Simulation summary

With PBE, we obtain for PdNi [R-3m] (-0.75% biaxial strain in the (0001) plane) an out-of-plane strain normal to (0001) of 0.563 %.
Calculations on hexagonal Pd₆Si₂Ge [#190] with PW91 (remark: doubtful: it includes the strain energy of another functional's geometry) yield a total energy with respect to the P6̄-ordered phase of 5.727 meV atom⁻¹.
Calculations on Fe3CoNi2B6 [Amm2] with MACE-MPA-0 (machine-learned potential) yield a bulk modulus K of 244 GPa.
Calculations on breithauptite (NiSb) [P63/mmc] (+0.75% biaxial strain in the (0001) plane) with PBE yield a lattice parameter a of 3.999 Å, a c lattice constant of 5.128 Å, a ρ of 8.437 g/cc, a mean nearest-neighbor separation of 2.603 Å, a shortest Sb nearest-neighbour distance of 2.641 Å and a distance from antimony to the furthest atom in its first coordination sphere of 2.641 Å. Measurements on unstrained NiSb (NiAs type, P63/mmc) find a = 3.942, c = 5.155 Å. Measurements on unstrained NiSb (breithauptite, P63/mmc) find a density of 8.629 g/cm³ (calculated from X-ray cell).
Calculations on tetragonal Sr₅Fe₂BiO₁₀ [#139] with PBE+U yield a magnetic moment per atom of 0.5 μB/atom.
With PET-OMat-S+D3(BJ) (machine-learned potential), we obtain for trigonal ordered Hf₀.₅Zr₀.₅Se₂ [#164] (biaxially strained by +2.25% in the (0001) plane, cell otherwise fixed) a minimum optical phonon frequency ω_min at the Γ point (imaginary modes negative) of 25.79 cm-1.
With PBE+D3(BJ), we obtain for CuPt-ordered In₀.₅Ga₀.₅Sb a V/N of 32 Å^3/atom.
With PBE, we obtain for zinc-blende BP [#216] a formation enthalpy of -0.4 eV/atom. As measured, it has a formation enthalpy of -29 kcal/mol (cubic, 295 K, from violet phosphorus).